Calculated properties

Formula, Space group, Case, Method, Remark, Atomic volume [Å³/atom]
Mn3Pt, Pm-3m, -, DFT (LDA), not the ground state; doubtful, 11.3
orthorhombic F7FeGaLi2, "Imma, #74", -, PBE+U, -, 12.4
cubic Kr (krypton), "Fm-3m, #225", -, vdW-DF3-opt2, -, 43.9
monoclinic LaO8Ta2Y, "C2, #5", biaxially strained by -1% in the (001) plane, DFT (r2SCAN), -, 12.9